Calculations on KVTeO₅ (P1̄, no. 2) with r²SCAN yield a calculated band gap of 3.46 eV.
Calculations on ZrZn₂Al (Fm3̄m, no. 225) with PBE yield a formation energy of -0.10 eV/atom.
With r²SCAN, we obtain for PdPt₄SnP (001) (P4/mmm, no. 123) a work function of 5.64 eV.
With r2SCAN+rVV10, we obtain for Sc₂OsTl (111) (Fm3̄m, no. 225) a work function of 3.81 eV.
With HSE06, with the vacuum from r2SCAN+rVV10, we obtain for the (001) surface of Rb2HgF4 (I4/mmm) an ionisation energy by HSE06 of 6.56 eV and an electron affinity by HSE06 of 2.96 eV.
With vdW-DF3-opt2, we obtain for TlAs₄O₆Br (P6/mmm, no. 191) a magnetic moment of 0.00 μB/atom.
With r2SCAN+rVV10, we obtain for ordered MgTe₀.₇₅Se₀.₂₅ (P4̄m2, no. 115) a calculated band gap of 2.76 eV.
Calculations on HfCoSn (P-62m) with r²SCAN yield a density of 11.44 g/cm³, an energy above competing phases of 13 meV/atom, a cohesive energy of 5.16 eV/atom and a states at Fermi level of 0.21 per eV per atom.